With TASK on r²SCAN geometries, we obtain for yttrium-doped InSb (F-43m) with a dopant concentration of 4.5×10²⁰ atoms/cm³ (3.12% of the indium replaced) (periodic array of neutral dopants, at the undoped r2SCAN+rVV10 lattice, no spin-orbit coupling) (remark: not checked against measurements) a number of mobile carriers per dopant in the bands of the host of 0.00.
Calculations on interstitial C (charge +2; 5.2 Å into the amorphous SiO2 from the interface; nearest its centre are C at 0.0 Å, O at 1.1 Å and Si at 2.0 Å) in a stack of SiO<sub>2</sub> film on (1-100)-oriented 4H-SiC with PBEsol on HSE06 geometries (remark: atoms' shifts narrowly missed their lab check; one small model of the interface; atoms move off their sites) yield an initial-state O 1s core-electron binding energy shift (ΔCEBE) induced by the defect on one atom lying 3.9 Å from its centre, the higher in value of 2 classes at that radius of 0.89 eV, an initial-state shift in the 1s binding energy of one oxygen atom caused by the defect centered 4.0 Å away of 0.79 eV and an initial-state shift in the 1s binding energy of one oxygen atom caused by the defect centered 4.1 Å away of 0.71 eV.
With BEEF-vdW on rescaled rev-vdW-DF2 geometries, we obtain for one antimony atom incorporated on the silicon sublattice of ScSi at 2.1 Å below the scandium-terminated (010) face (axes c < a < b) (remark: the same calculation in rev-vdW-DF2 missed its lab check on pure metals) a substitutional incorporation energy (Sb source: gaseous SbH<sub>3</sub> minus 3/2 H<sub>2</sub>, Si sink: crystalline Si) of -0.48 eV.
With LAK on r²SCAN geometries, we obtain for an O atom (bonded to 1 In and 2 Zn at 1.92 to 2.04 Å) in amorphous In-Zn mixed oxide with a molar In-to-Zn ratio of 5:1 (defect-free, quenched sample 7) (remark: such values missed their lab check; a learned potential made the glass) a ¹⁷O QCC (C_Q) of -2.60 MHz.
With HSE, we obtain for O-site N in cubic scandia (space group Ia-3) (net spin 2 μB at charge +3 and 1 μB at charge +2) (remark: one charge is never the lowest (negative U)) a ΔQ (+3/+2) of 1.86 amu^½ Å and a largest shift in atomic position between the relaxed +3 and +2 charge states of 0.15 Å.
With r²SCAN on HSE06 geometries, we obtain for the Nb–Ca complex (Nb<sub>Hf</sub>–Ca<sub>Hf</sub>) in monoclinic hafnia (charge -2, spin 1/2, about C1 symmetry, nucleus: O with 1 Hf at 1.98 Å, 1 Nb at 1.99 Å and 1 Ca at 2.33 Å, 1.99 Å from the atom with the most spin) a N↑ − N↓ in the atom's Voronoi cell of 0.044 electrons.
With LAK on r²SCAN geometries, we obtain for an O atom (bonded to 2 In and 2 Zn at 1.91 to 2.24 Å) in amorphous In-Ga-Zn oxide (In:Ga:Zn = 1:1:2) (defect-free, quenched sample 7) (remark: such values missed their lab check; a learned potential made the glass) a ¹⁷O QCC (C_Q) of -1.82 MHz.
Calculations on ordered Te-for-Cu substitution (1 per 16 Cu sites) in copper (space group Fm-3m) (neutral Cu15Te cell of symmetry Im-3m, in tension along [110], other stresses relaxed) with r²SCAN yield an ε<sub>trans</sub> along [001] at ε<sub>axial</sub> = +10% of -10.3 %.
With HSE, we obtain for the Ge interstitial in gallium arsenide (in the lowest form on its migration path) (remark: the same calculation in r2SCAN missed its lab check) a relaxation volume of the defect with charge 0 of 29.0 Å³.
With harmonic transition-state theory on RPBE//rev-vdW-DF2, we obtain for the surface reaction CHCHCHCCHCH(ads) + O(ads) → CHCHCCHCCH(ads) + OH(ads) on Rh(100) a log10 of the forward rate constant in site⁻¹ s⁻¹ at 200 °C and unit coverages of -3.4, a log10 of the forward rate constant in site⁻¹ s⁻¹ at 300 °C and unit coverages of -0.5, a log10 of the forward rate constant in site⁻¹ s⁻¹ at 400 °C and unit coverages of 1.5 and a log10 of the reverse rate constant in s⁻¹ at 300 °C, per site at unit coverages of -3.1.
With TASK, we obtain for Mg replacing Ga near the interface of an amorphous HfO<sub>2</sub> layer on amorphous InGa<sub>3</sub>Zn<sub>2</sub>O<sub>8</sub> (0.5 Å into the amorphous InGa3Zn2O8 from interface 2, at a site bonded to 4 O) (remark: one site in one model; shallow levels aren't counted) an equilibrium trap charge state with E<sub>F</sub> at E<sub>v</sub> of a-InGa<sub>3</sub>Zn<sub>2</sub>O<sub>8</sub> of 1 e and a thermodynamically stable charge state for E<sub>F</sub> at the a-InGa<sub>3</sub>Zn<sub>2</sub>O<sub>8</sub> CBM of -1 e.
With DD-RSH-CAM, we obtain for N-site Br in Al<sub>7</sub>GaN<sub>8</sub> (space group Cm) (an ordered alloy, on the 4b site with 3 Al + 1 Ga neighbours at a mean 1.90 Å) (remark: a charge may not be stable) an E(-/0) - E<sub>VBM</sub> of 5.90 eV and an E<sub>CBM</sub> - E(-/0) of 0.08 eV.
Calculations on the dissociation of [Pb(C<sub>6</sub>H<sub>5</sub>O<sub>2</sub>)(H<sub>2</sub>O)<sub>2</sub>]⁺ into [Pb(C<sub>6</sub>H<sub>4</sub>O<sub>2</sub>)(H<sub>2</sub>O)<sub>2</sub>] and H⁺ in aqueous solution (ligand, in any protonation state: catecholate) with ωB97M-V/SMD//B3LYP-D4 with 12 explicit outer waters (remark: this method missed its lab check; the method's mean absolute error on like measurements is 1.6 log units) yield an ionisation constant pKa at 25 °C of 3.9 and a Δ<sub>r</sub>G⦵(25 °C) of 22.0 kJ/mol.
Calculations on the band of the rock of CH3 bonded to N (mixed with the antisymmetric N-C stretch of CH3 bonded to N; the 3rd highest in wavenumber of 3 such; 2 modes per cell) at the reacting site before the step NMe2* → NMe* + CH3* (earlier: NMe2 is adsorbed alone) on bare Ru(0001) (1.0 nm² cell) with r²SCAN+rVV10 (remark: not checked against measurements) yield an IR intensity per cell with the field normal to the surface of 0.0 km/mol.
With LC-ωPBE-D3(BJ)/SMD//B3LYP-D4 with no outer waters, we obtain for the complexation reaction [Pt(OH)<sub>4</sub>(H<sub>2</sub>O)<sub>2</sub>] + C<sub>6</sub>H<sub>5</sub>N<sub>3</sub> ⇌ [Pt(C<sub>6</sub>H<sub>5</sub>N<sub>3</sub>)(OH)<sub>4</sub>(H<sub>2</sub>O)] + H<sub>2</sub>O in aqueous medium (ligand, in any protonation state: benzotriazole) (remark: not checked against measurements, and ωB97M-V/SMD's mean absolute error on binding constants is 9.3 log units) a decimal logarithm of the equilibrium constant K at 25 °C of 8.0.
With PBEsol on HSE06 geometries, we obtain for the W–Ga complex (W<sub>Hf</sub>–Ga<sub>Hf</sub>) in HZO (space group Pc) (polar orthorhombic phase, Hf and Zr in alternate (001) planes, charge -2, spin 3/2, about C1 symmetry, nucleus: O with 1 Zr at 2.11 Å, 1 Hf at 2.12 Å and 1 W at 2.12 Å, 2.12 Å from the atom with the most spin) (remark: the sign means little, as η is near 1) an oxygen-17 quadrupole coupling constant (QCC) of 1.90 MHz.
Calculations on an O atom (bonded to 2 Ga and 1 Zn; 3.10 Å from the defect) at interstitial H (charge +1; as a hydroxyl; nearest metals Zn at 2.5 Å, Ga at 2.5 Å, Zn at 2.5 Å, Zn at 2.6 Å and Ga at 2.8 Å) in amorphous Ga-Zn oxide (Ga:Zn = 1:1) with HSE06 on r²SCAN geometries (remark: such values missed their lab check; a learned potential made the glass; includes a lasting rearrangement of the glass; the sign means little, as η is near 1) yield a ¹⁷O QCC (C_Q) of -4.62 MHz.
With r²SCAN, we obtain for an In vacancy near the interface of Al2O3 on cation-terminated In0.5Ga0.5As(001) (0.3 Å into the In0.5Ga0.5As from interface 2, the lower cation-terminated (001) face of In0.5Ga0.5As against Al2O3, at a site bonded to 2 As + 3 O) (remark: one site in one model; one charge is only metastable; includes a wider rearrangement of the stack; the same calculation in HSE06 missed its lab check) a -2/-3 trap level above the In<sub>0.5</sub>Ga<sub>0.5</sub>As valence band edge of 0.57 eV.
With PBEsol on HSE06 geometries, we obtain for Cr on Mg's site in MgO (space group Fm-3m) (charge +2, spin 1, about C2h symmetry, nucleus: O with 1 Cr at 1.92 Å and 5 Mg at 2.14 to 2.35 Å, 1.92 Å from the atom with the most spin, mean of 4 alike) a ¹⁷O A<sub>iso</sub> of 0.84 MHz, an anisotropic ¹⁷O hyperfine coupling constant b (A∥ = a + 2b) of -3.93 MHz, an oxygen-17 quadrupole coupling constant (QCC) of -2.28 MHz and a N↑ − N↓ in the atom's Voronoi cell of 0.004 electrons.
Calculations on the reaction O3* → O2* + O* on Ir(111) precovered with 1.9 acac per nm² (1.61 nm² cell, acac: acetylacetonate) with harmonic transition-state theory on optB88-vdW//rev-vdW-DF2 (remark: the same calculation in rev-vdW-DF2 missed its lab check on clean surfaces' barriers; no saddle was found on the path) yield a log10 of the reactive sticking probability at 300 °C, assuming no blocking by the layer of 0.0.
Calculations on a C atom (in CH3Al; bonded to 3 H and Al) of the adsorbed product of the step AlMe2* → AlMe* + Me* (earlier: AlMe3 monomer dissociates at its bond to Me) on clean Ge(100)-p(2×2) with buckled dimers (coverage 0.78 per nm²) with r²SCAN+rVV10 (remark: the product may have lower forms) yield an internuclear distance of the carbon-hydrogen bond of 1.09 Å, an internuclear distance of the carbon-aluminum bond of 1.95 Å and a perpendicular height above the outermost heavy atom of the adsorbate-free substrate of 1.8 Å.
Calculations on the Zr–F complex (Zr<sub>Al</sub>–F<sub>O</sub>) in sapphire (aluminum oxide) (in its lowest form at each charge) with r²SCAN (remark: the spin is unsure; not checked against measurements) yield a relaxation volume of the defect with charge 0 of 16.9 Å³, a biaxial strain coefficient of the formation energy, (001) plane, tensile strain positive, charge state q = 0 of -304 meV/%, a minimum ∂E<sub>form</sub>/∂ε over orientations, uniaxial tension along [100] with lateral relaxation, charge state 0 of -195 meV/% and a rate of change of the formation energy with uniaxial-stress tensile strain along [100], q = 0, highest value over orientations of -63 meV/%.
Calculations on the reaction H* + H* → H2(g) (recombinative desorption) at two bonded surface atoms (Ga-H and N-H) on otherwise clean GaN(10-10) containing one Sc in the nearest equivalent top site not bonded to the site (1.32 nm² cell) with RPBE//r²SCAN+rVV10 (remark: r2SCAN+rVV10 missed its lab check on barriers) yield an activation energy E<sub>a</sub> of 2.38 eV and an E<sub>a</sub>,rev (from adsorbed products) of 0.89 eV.
With r²SCAN, we obtain for substitutional Co on Si sites at the (131) twin boundary of C54-TiSi<sub>2</sub> (one solute atom per 0.73 nm², with a the shortest axis and c the longest) (remark: not checked against measurements) a Δ(2γ_int) per solute atom in the Rice-Wang model, solute at its most stable site on either fracture surface (negative = embrittling) of 0.30 eV, a change in work of separation per unit area (solute at its most stable site on either fracture surface) of 0.07 J/m2 and an E(solute at its most stable site on either fracture surface) − E(solute substituted in bulk TiSi<sub>2</sub>) of -0.92 eV.
Calculations on Lu2Ni2In (space group Cmmm) (averaged over orientations, single crystal with fully diffuse surfaces, with the a axis shorter than b) with PBEsol + a Boltzmann size-effect model (remark: not checked against measurements; its bulk resistivity comes from a calculation that missed its lab check) yield a resistivity of a 5 nm wide square wire at 295 K of 53.7 micro-ohm cm, a resistivity of a 10 nm wide square wire at 295 K of 35.7 micro-ohm cm, a resistivity of a 20 nm wide square wire at 295 K of 26.6 micro-ohm cm and a resistivity of a 50 nm wide square wire at 295 K of 21.5 micro-ohm cm.
Calculations on an O atom (bonded to 3 Ga; 2.13 Å from the defect) at an O vacancy with two H 4.0 and 5.8 Å away (charge +2; as one H on metal and a hydroxyl; the missing O was bonded to 3 Ga; the metals nearest to the vacant site are Ga at 2.1 Å, Ga at 2.2 Å, Ga at 2.6 Å, Ga at 2.8 Å and Ga at 3.0 Å) in amorphous In-Ga mixed oxide with a molar In-to-Ga ratio of 1:5 with r²SCAN (remark: not checked against measurements; a learned potential made the glass; includes a lasting rearrangement of the glass; without the cell's charged background, about 0.2 eV higher per unit of positive charge; with the core hole its sign may differ) yield a ΔE<sub>B</sub>(O 1s, initial state) with respect to the pristine-film O average of 0.35 eV and a change in the atom's initial-state O 1s binding energy on introducing the defect of -0.36 eV.
With r²SCAN + T-matrix, we obtain for B-site Sb in zinc-blende boron phosphide (space group F-43m) (charge +1, 1 unpaired electron) (remark: not checked against measurements; leaves out scattering by the defect's spin or reorientation) a lowest resonant phonon-scattering frequency, sharp or broad, from the scattering phase shifts of 2.9 THz.
With r²SCAN+rVV10, we obtain for a supported Fe_6 cluster on bare RuAl(110) (lowest form found, unreacted with the surface) (remark: this method missed its lab check; the program warned about an electronic state; the slab's magnetism may be an artefact; its magnetic state differs between methods) an energy gain per atom on clustering of isolated adatoms (positive if clustering is favourable) of 0.27 eV, a detachment energy of one atom to an isolated adatom of 0.55 eV, an E/atom above the bulk metal of 0.45 eV, an average binding energy per atom of the supported cluster, free-atom reference (positive = bound) of 4.43 eV, a splitting energy into 4-atom + 2-atom adsorbed clusters of 0.90 eV and a splitting energy into 3-atom + 3-atom adsorbed clusters of 1.08 eV.
With ωB97M-V/SMD//B3LYP-D4, we obtain for Sc–N bond breaking in Sc(OH)<sub>2</sub>(H<sub>2</sub>O)-NHSc(OH)<sub>2</sub>(H<sub>2</sub>O) (ScN model cluster) by H<sub>2</sub>O<sub>2</sub>(aq) with its O–O bond retained (3 further explicit waters, etchant at 1 mol/L, a path on which the metal first binds the new group) (remark: this method missed its lab check; the change with temperature is unreliable; the metal has fewer neighbors than in many solids, so may react far more easily than its film; the metal may hold too few waters; ωB97M-V's barriers on metals are below measured ones; forms with a further bridge, which can be much lower, were left out) a ΔG‡(80 °C, largest rise from reactants or any earlier minimum, incl. off-path) of 57.7 kJ/mol.
Calculations on V_O near the orthorhombic HfO<sub>2</sub>(100)/amorphous SiO<sub>2</sub> interface (3.0 Å into the orthorhombic HfO2 from interface 2, at a site bonded to 4 Hf) with HSE (remark: one site in one model; shallow levels aren't counted; the defect moves or rebonds away from this site; a nearby site is lower; a lower state of another sort isn't counted) yield a lowest-energy charge state with the Fermi level at the valence-band maximum of orthorhombic HfO<sub>2</sub> of 2 e and a stable charge state with the Fermi level at the CBM of orthorhombic HfO<sub>2</sub> of -2 e.
Calculations on polar o-phase (Pca21) ZrO<sub>2</sub> containing uncompensated O vacancies at a site concentration of 1.56% ((111) film at -2% biaxial strain, Zr32O63 cell, uniform polarization reversal through the tetragonal structure) with HSE06 on r²SCAN+rVV10 geometries (remark: not checked against measurements) yield an energy barrier to polarisation reversal, ΔE<sub>b</sub> of 26.9 meV per formula unit.
With HSE, we obtain for N-decorated O vacancy near the interface of amorphous SiO<sub>2</sub> on amorphous InGaZnO<sub>4</sub> (6.3 Å into the amorphous InGaZnO4 from interface 2) (remark: one site in one model; its depth differs with its charge) a total spin magnetic moment (q = +4) of 1 μB, a nearest-neighbour distance of the N atom (N–O), q = +4 of 1.283 Å, an IAO partial charge on N (charge state +4) of -0.03 e and a Hirshfeld spin moment of the N atom carrying the most spin, charge state +4 of 0.49 μB.